DFT results

- Mg₃HgS₂Te₂ (space group P3m1): r2SCAN harmonic mean of the directional hole effective masses 0.298 m0
- HfNi (space group Cmcm), on the lattice of HfPd: r²SCAN+rVV10 calculated band gap Eg 0.00 eV
- CoAu₂CuSn₂ (space group Immm), -1.5% axial strain in the [100] direction: TASK (remark: not the ground state; doubtful: the run may have ended in a false, metastable or unconverged electronic or spin state) near-Fermi-level density of states (DOS, window half-width ≈ 0.2 eV) 0.557 states/eV per atom, spin polarization near EF -54.48 %, maximum atom-resolved spin moment 1.721 μ_B
- Sn2PtSe6 (space group P-31m), -0.75% biaxial strain in the (0001) plane: rVV10 strain energy per atom 0.991 meV/atom, average in-plane normal stress (+ tensile, − compressive) -0.823 GPa
- Ti3Mo2 (space group R-3m), -1% biaxial strain in the (0001) plane: r2SCAN near-Fermi-level density of states (DOS, window half-width ≈ 0.2 eV) 1.181 states/eV per atom, strain energy per atom 3.094 meV/atom, average in-plane normal stress (+ tensile, − compressive) -2.990 GPa
- SrRh2As2 (space group I4/mmm), +3.6% uniaxial strain along [001], other dimensions held: PBEsol (remark: without LO-TO splitting) highest phonon wavenumber at q = 0 (without LO–TO splitting) 246 1/cm
- LaNbGe (space group P4/nmm): r2SCAN bulk resistivity × MFP, c direction 34.43 10⁻¹⁶ Ω m²
- AgCd2AlSe4 (space group I-42m): LDA formation energy -0.56 eV atom⁻¹